Simulation summary

compound  case  method  remark  result
amorphous InGaZnO₄ quenched at 270 K/ps  O atom (neighbours Ga at 1.84 Å (which has 4 O), Ga at 2.10 Å (4 O), In at 2.10 Å (5 O); 2.43 Å from the defect) at an O vacancy (charge +1; the missing O was bonded to 2 In and 1 Ga; nearest metals Ga at 2.0 Å, In at 2.3 Å, In at 2.6 Å, Zn at 2.8 Å and In at 3.1 Å)  HSE06 on r²SCAN geometries  not checked against measurements; a learned potential made the glass; this form is never the stable one in HSE06  isotropic ¹⁷O hyperfine coupling -78.0 MHz; principal ¹⁷O hyperfine value (smallest in size) -70.7 MHz; principal ¹⁷O hyperfine value (middle in size) -71.1 MHz; principal ¹⁷O hyperfine value (largest in size) -92.1 MHz
amorphous SiO2 with 1.4 free OH per nm²  etch step (*O)3Si(OH) + HF(g) + HF(g) → (*O)2SiF(OH) + *OH + HF(g) (HF breaking the Si-O back bond, with a second HF as the proton's relay), at the Si that starts bonded to O at 1.62, O at 1.63, O at 1.65 and O at 1.66 Å, whose 1.66 Å bond breaks, 1.45 nm² cell  RPBE//r²SCAN+rVV10  not checked against measurements; one patch of a glass that a learned potential made; one site of one small amorphous model; the surface is metastable, as it has a lower form  reaction energy (from the separated reactants to the separated products) -1.40 eV; reaction energy (from the separated reactants to the adsorbed products, before desorption) -1.60 eV; desorption energy of the gaseous product 0.20 eV